amorphous In-Ga-Zn-O (In:Ga:Zn = 2:2:1), O atom (of a hydroxyl; neighbours Ga at 1.99 Å (which has 4 O), In at 2.24 Å (6 O), In at 2.25 Å (6 O); H at 0.988 Å; 0.99 Å from the defect) at interstitial H (charge +1; as a hydroxyl; nearest metals In at 2.6 Å, Ga at 2.6 Å, In at 2.7 Å, Ga at 2.7 Å and Ga at 3.0 Å) by LAK with a full core hole on r²SCAN geometries (remark: such values missed their lab check; a learned potential made the glass) -> O K-edge XANES onset shift (same atom, with defect minus without) 2.35 eV, O K-edge XAS spectral centroid relative to that of the same atom in the absence of the defect 0.92 eV
a-InGaO (In:Ga = 3:1), O atom (of a hydroxyl; neighbours In at 2.18 Å (which has 5 O), In at 2.25 Å (5 O), In at 2.29 Å (6 O); H at 1.007 Å; 1.01 Å from the defect) at interstitial H (charge +1; as a hydroxyl; nearest metals In at 2.5 Å, In at 2.7 Å, In at 2.7 Å, Ga at 2.8 Å and Ga at 2.9 Å) by r²SCAN with half a core hole (remark: such values missed their lab check; a learned potential made the glass; includes a lasting rearrangement of the glass) -> O K-edge XANES onset shift (same atom, with defect minus without) 1.85 eV, O K-edge XAS spectral centroid relative to that of the same atom in the absence of the defect 2.02 eV
amorphous In-Ga-Zn oxide (In:Ga:Zn = 4:2:3), O atom (neighbours Ga at 1.82 Å (which has 4 O), Zn at 1.99 Å (5 O), In at 2.08 Å (6 O); 3.38 Å from the defect) at an O vacancy (charge 0; the missing O was bonded to 1 In and 2 Ga; nearest metals Ga at 1.5 Å, In at 1.7 Å, Ga at 2.9 Å, In at 3.0 Å and Zn at 3.2 Å) by r²SCAN with half a core hole (remark: such values missed their lab check; a learned potential made the glass) -> O K-edge XANES onset shift (same atom, with defect minus without) -0.25 eV, O K-edge XAS spectral centroid relative to that of the same atom in the absence of the defect 0.17 eV
amorphous InGaZnO4, O atom (of a hydroxyl; neighbours Zn at 2.00 Å (which has 4 O), In at 2.17 Å (5 O); H at 0.970 Å; 0.97 Å from the defect) at interstitial H (charge +1; as a hydroxyl; nearest metals Zn at 2.4 Å, Ga at 2.5 Å, In at 2.8 Å, In at 2.9 Å and Zn at 2.9 Å) by LAK with a full core hole on r²SCAN geometries (remark: such values missed their lab check; a learned potential made the glass; includes a lasting rearrangement of the glass) -> O K-edge XANES onset shift (same atom, with defect minus without) 1.27 eV, O K-edge XAS spectral centroid relative to that of the same atom in the absence of the defect 0.47 eV
amorphous In-Ga-Zn-O (In:Ga:Zn = 1:2:1), O atom (neighbours Ga at 1.87 Å (which has 5 O), Zn at 1.97 Å (3 O), Zn at 2.04 Å (4 O), In at 2.40 Å (6 O); 2.4 Å from the defect) at an O vacancy (charge 0; the missing O was bonded to 1 Ga and 3 Zn; nearest metals Zn at 1.5 Å, Zn at 1.6 Å, Zn at 1.6 Å, Ga at 2.7 Å and In at 3.5 Å) by r²SCAN with half a core hole (remark: such values missed their lab check; a learned potential made the glass) -> O K-edge XANES onset shift (same atom, with defect minus without) 0.10 eV, O K-edge XAS spectral centroid relative to that of the same atom in the absence of the defect -0.44 eV
amorphous In-Ga-Zn-O (In:Ga:Zn = 1:1:2), O atom (of a hydroxyl; neighbours Zn at 2.01 Å (which has 4 O), Zn at 2.08 Å (5 O), In at 2.36 Å (6 O); H at 0.970 Å; 0.97 Å from the defect) at interstitial H (charge +1; as a hydroxyl; nearest metals Zn at 2.4 Å, Zn at 2.6 Å, Zn at 2.9 Å, In at 2.9 Å and In at 3.4 Å) by LAK with a full core hole on r²SCAN geometries (remark: such values missed their lab check; a learned potential made the glass) -> O K-edge XANES onset shift (same atom, with defect minus without) 1.45 eV, O K-edge XAS spectral centroid relative to that of the same atom in the absence of the defect 0.83 eV
amorphous In-Ga-Zn-O (In:Ga:Zn = 10:1:1), O atom (of a hydroxyl; neighbours In at 2.18 Å (which has 5 O), In at 2.19 Å (5 O); H at 0.982 Å; 0.98 Å from the defect) at interstitial H (charge +1; as a hydroxyl; nearest metals In at 2.6 Å, In at 2.6 Å, In at 3.0 Å, In at 3.1 Å and In at 3.2 Å) by r²SCAN with half a core hole (remark: such values missed their lab check; a learned potential made the glass; includes a lasting rearrangement of the glass) -> O K-edge XANES onset shift (same atom, with defect minus without) 2.12 eV, O K-edge XAS spectral centroid relative to that of the same atom in the absence of the defect 1.91 eV
amorphous In-Ga-Zn oxide (In:Ga:Zn = 3:1:2), O atom (of a hydroxyl; neighbours In at 2.13 Å (which has 5 O), In at 2.16 Å (6 O); H at 0.973 Å; 0.97 Å from the defect) at interstitial H (charge +1; as a hydroxyl; nearest metals In at 2.6 Å, In at 2.7 Å, Ga at 2.9 Å, In at 3.0 Å and Ga at 3.1 Å) by LAK with a full core hole on r²SCAN geometries (remark: such values missed their lab check; a learned potential made the glass) -> O K-edge XANES onset shift (same atom, with defect minus without) 2.04 eV, O K-edge XAS spectral centroid relative to that of the same atom in the absence of the defect 0.76 eV
amorphous In-Zn oxide (In:Zn = 1:1), O atom (of a hydroxyl; neighbours Zn at 2.13 Å (which has 4 O), In at 2.19 Å (6 O), In at 2.20 Å (6 O); H at 1.010 Å; 1.01 Å from the defect) at interstitial H (charge +1; as a hydroxyl; nearest metals Zn at 2.4 Å, Zn at 2.6 Å, In at 2.6 Å, In at 2.8 Å and In at 3.0 Å) by r²SCAN with half a core hole (remark: such values missed their lab check; a learned potential made the glass) -> O K-edge XANES onset shift (same atom, with defect minus without) 1.61 eV, O K-edge XAS spectral centroid relative to that of the same atom in the absence of the defect 1.67 eV
amorphous In-Ga-Zn-O (In:Ga:Zn = 1:1:4), O atom (neighbours Ga at 1.85 Å (which has 4 O), Ga at 1.88 Å (3 O), Zn at 2.01 Å (5 O); 2.78 Å from the defect) at an O vacancy (charge 0; the missing O was bonded to 1 In, 1 Ga and 1 Zn; nearest metals Ga at 1.4 Å, In at 1.8 Å, Zn at 2.5 Å, In at 3.5 Å and In at 3.5 Å) by r²SCAN with half a core hole (remark: such values missed their lab check; a learned potential made the glass) -> O K-edge XANES onset shift (same atom, with defect minus without) -0.59 eV, O K-edge XAS spectral centroid relative to that of the same atom in the absence of the defect -0.22 eV
amorphous In-Ga-Zn-O (In:Ga:Zn = 2:1:2), O atom (neighbours Ga at 1.83 Å (which has 4 O), Ga at 1.86 Å (3 O), Zn at 1.93 Å (4 O); 2.71 Å from the defect) at an O vacancy (charge 0; the missing O was bonded to 3 In and 1 Ga; nearest metals Ga at 1.8 Å, In at 2.0 Å, In at 2.4 Å, In at 2.5 Å and Ga at 3.5 Å) by r²SCAN with half a core hole (remark: such values missed their lab check; a learned potential made the glass) -> O K-edge XANES onset shift (same atom, with defect minus without) -0.66 eV, O K-edge XAS spectral centroid relative to that of the same atom in the absence of the defect -0.20 eV
amorphous In-Ga-Zn-O (In:Ga:Zn = 5:1:6), O atom (neighbours Zn at 2.12 Å (which has 4 O), In at 2.13 Å (5 O), In at 2.16 Å (5 O), Zn at 2.17 Å (5 O); 2.27 Å from the defect) at an O vacancy (charge +2; the missing O was bonded to 1 In and 3 Zn; nearest metals Zn at 2.0 Å, In at 2.3 Å, Zn at 2.4 Å, Zn at 2.5 Å and In at 3.6 Å) by r²SCAN with a full core hole (remark: such values missed their lab check; a learned potential made the glass) -> O K-edge XANES onset shift (same atom, with defect minus without) -0.10 eV, O K-edge XAS spectral centroid relative to that of the same atom in the absence of the defect -0.12 eV
amorphous In-Ga-Zn-O (In:Ga:Zn = 5:1:3), O atom (of a hydroxyl; neighbours In at 2.21 Å (which has 6 O), In at 2.33 Å (6 O), In at 2.44 Å (5 O); H at 1.005 Å; 1.01 Å from the defect) at interstitial H (charge +1; as a hydroxyl; nearest metals In at 2.5 Å, In at 2.6 Å, In at 2.7 Å, In at 2.7 Å and In at 3.0 Å) by r²SCAN with half a core hole (remark: such values missed their lab check; a learned potential made the glass) -> O K-edge XANES onset shift (same atom, with defect minus without) 1.48 eV, O K-edge XAS spectral centroid relative to that of the same atom in the absence of the defect 1.69 eV
amorphous In-Ga-Zn-O (In:Ga:Zn = 1:3:2), O atom (of a hydroxyl; neighbours Zn at 2.03 Å (which has 5 O), In at 2.11 Å (6 O), Zn at 2.23 Å (6 O); H at 0.967 Å; 0.97 Å from the defect) at interstitial H (charge +1; as a hydroxyl; nearest metals Zn at 2.4 Å, In at 2.4 Å, Zn at 2.5 Å, Zn at 2.7 Å and Zn at 2.7 Å) by r²SCAN with half a core hole (remark: such values missed their lab check; a learned potential made the glass) -> O K-edge XANES onset shift (same atom, with defect minus without) 2.03 eV, O K-edge XAS spectral centroid relative to that of the same atom in the absence of the defect 1.34 eV
amorphous In-Ga-Zn oxide (In:Ga:Zn = 1:3:6), O atom (of those within 4 Å) whose 1s level changes most at an O vacancy (charge 0) by r²SCAN with half a core hole (remark: such values missed their lab check; a learned potential made the glass; some sites may ionize in a larger cell; some sites include a lasting rearrangement of the glass) -> average defect-induced shift in the oxygen K-edge absorption onset over 17 sites, each referenced to the same atom without the defect -0.43 eV, shift in the O K-edge onset energy relative to the same atom in the defect-free structure, lowest value among 17 sites -0.87 eV, ΔE_onset (O K-edge XAS, same atom with defect minus without, max over 17 sites) 0.06 eV, standard deviation (1σ) of the O K-edge absorption onset shift over 17 sites 0.27 eV, O K-edge onset shift relative to the same atom without the defect, averaged over the 3 sites bonded to 2 Ga and 1 Zn -0.43 eV, O K-edge onset shift relative to the same atom without the defect, averaged over the 6 sites bonded to 1 Ga and 3 Zn -0.48 eV
a-InZnO (In:Zn = 1:3), O atom (of a hydroxyl; neighbours Zn at 1.97 Å (which has 5 O), In at 2.10 Å (6 O); H at 1.011 Å; 1.01 Å from the defect) at interstitial H (charge +1; as a hydroxyl; nearest metals Zn at 2.3 Å, In at 2.5 Å, Zn at 2.7 Å, Zn at 2.7 Å and Zn at 2.8 Å) by LAK with a full core hole on r²SCAN geometries (remark: such values missed their lab check; a learned potential made the glass; includes a lasting rearrangement of the glass) -> O K-edge XANES onset shift (same atom, with defect minus without) 1.36 eV, O K-edge XAS spectral centroid relative to that of the same atom in the absence of the defect 1.36 eV
amorphous In-Ga-Zn-O (In:Ga:Zn = 3:1:1), O atom (of a hydroxyl; neighbours Zn at 2.12 Å (which has 4 O), In at 2.22 Å (6 O), In at 2.23 Å (5 O); H at 0.975 Å; 0.97 Å from the defect) at interstitial H (charge +1; as a hydroxyl; nearest metals In at 2.5 Å, Zn at 2.6 Å, In at 2.8 Å, In at 2.8 Å and Zn at 2.8 Å) by r²SCAN with half a core hole (remark: such values missed their lab check; a learned potential made the glass; includes a lasting rearrangement of the glass) -> O K-edge XANES onset shift (same atom, with defect minus without) 2.57 eV, O K-edge XAS spectral centroid relative to that of the same atom in the absence of the defect 1.56 eV
amorphous In-Ga-Zn oxide (In:Ga:Zn = 2:1:1), O atom (neighbours Zn at 1.92 Å (which has 4 O), In at 2.03 Å (6 O), In at 2.13 Å (6 O); 3.4 Å from the defect) at an O vacancy (charge 0; the missing O was bonded to 2 In and 2 Zn; nearest metals In at 1.3 Å, In at 1.8 Å, Zn at 2.3 Å, Zn at 2.7 Å and Ga at 3.5 Å) by LAK with a full core hole on r²SCAN geometries (remark: such values missed their lab check; a learned potential made the glass; includes a lasting rearrangement of the glass) -> O K-edge XANES onset shift (same atom, with defect minus without) -0.53 eV, O K-edge XAS spectral centroid relative to that of the same atom in the absence of the defect -0.03 eV
amorphous In2O3, O atom (neighbours In at 2.09 Å (which has 6 O), In at 2.09 Å (5 O), In at 2.23 Å (5 O); 3.59 Å from the defect) at an O vacancy (charge +2; the missing O was bonded to 3 In; nearest metals In at 2.5 Å, In at 2.9 Å, In at 3.2 Å, In at 3.6 Å and In at 3.8 Å) by LAK with a full core hole on r²SCAN geometries (remark: such values missed their lab check; a learned potential made the glass; includes a lasting rearrangement of the glass) -> O K-edge XANES onset shift (same atom, with defect minus without) -0.03 eV, O K-edge XAS spectral centroid relative to that of the same atom in the absence of the defect 0.08 eV